First-principles data

wurtzite gallium nitride in P63mc, Pt atom occupying a Ga lattice site, spin magnetic moments of 2 and 3 μB in charge states +1 and 0, respectively
functional: r²SCAN
remark: such barriers missed their lab check, and real ones can be far lower
ΔE_b for electron capture, q = +1 (classical, from potential energy curves along the configuration coordinate): 0.60 eV
Marcus electron-capture barrier, q = +1: 0.81 eV
activation barrier for capture of a hole at charge 0, Marcus model: 0.01 eV

m-hafnium oxide, interstitial F atom neighboring an interstitial H atom, total magnetic moment 1 μB for q = -1 and 0 μB for q = -2, metastable configuration at q = -1
functional: DD-r2SCAN
remark: one charge is never the lowest (negative U); the pair isn't bound at some charges; the host also self-traps holes; such barriers missed their lab check, and real ones can be far lower
classical activation energy for hole capture at charge -2, from the CC diagram: 0.67 eV
activation barrier for capture of a hole at charge -2, Marcus model: 0.22 eV

β-gallium oxide, C atom occupying an O lattice site, O site in a shell of 3 Ga, mean radius 1.91 Å, charge states +4 and +3 with net moments of 0 μB and 1 μB respectively, the +4 state being metastable
functional: r²SCAN
remark: it has rearranged away from the named sites; one charge is never the lowest (negative U); an unsure charge correction; the host also self-traps holes; such barriers missed their lab check, and real ones can be far lower
classical activation energy for hole capture at charge +3, from the CC diagram: 0.01 eV

diamond cubic silicon, Se–vacancy pair, spin magnetic moments of 1 and 2 μB in charge states +1 and 0, respectively
functional: r²SCAN
remark: the spin is unsure; the carrier changes its orbital on the way; from an extrapolated curve; such barriers missed their lab check, and real ones can be far lower
ΔE_b for electron capture, q = +1 (classical, from potential energy curves along the configuration coordinate): 0.10 eV
classical activation energy for hole capture at charge 0, from the CC diagram: 0.05 eV

4H-silicon carbide in P63mc, interstitial O atom, total magnetic moment 1 μB for q = +1 and 0 μB for q = 0, metastable configuration at q = 0
functional: HISS
remark: the carrier changes its orbital on the way; from an extrapolated curve; such barriers missed their lab check, and real ones can be far lower
classical activation energy for hole capture at charge 0, from the CC diagram: 0.12 eV
activation barrier for capture of a hole at charge 0, Marcus model: 0.05 eV

InGaZnO4 (IGZO) in P2/m, Sb atom occupying a Ga lattice site, cation-ordered cell, M = 1 μB at charge +1, M = 0 μB at charge 0
functional: r²SCAN
remark: one charge is never the lowest (negative U); such barriers missed their lab check, and real ones can be far lower
ΔE_b for electron capture, q = +1 (classical, from potential energy curves along the configuration coordinate): 0.12 eV
classical activation energy for hole capture at charge 0, from the CC diagram: 0.09 eV

α-quartz silica in P3221, vacant Si site, total magnetic moment 0 μB for q = 0 and 1 μB for q = -1, metastable configuration at q = 0
functional: HSE06
remark: may be a broken-symmetry spin state; one charge is never the lowest (negative U); one vibration describes it poorly; from an extrapolated curve; such barriers missed their lab check, and real ones can be far lower
classical activation energy for hole capture at charge -1, from the CC diagram: 0.62 eV

beta-silicon nitride, B atom occupying a Si lattice site, spin magnetic moments of 1 and 0 μB in charge states 0 and -1, respectively
functional: HSE06
remark: from an extrapolated curve; such barriers missed their lab check, and real ones can be far lower
classical activation energy for hole capture at charge -1, from the CC diagram: 0.00 eV
activation barrier for capture of a hole at charge -1, Marcus model: 0.00 eV